Computed values

Compound & Symmetry & Theory & Remark & Magnetization M [μB per atom] \\
\hline
In$_{2}$NbO$_{5}$ & Pnma & r²SCAN & the magnetic order is undecided & 0.07 \\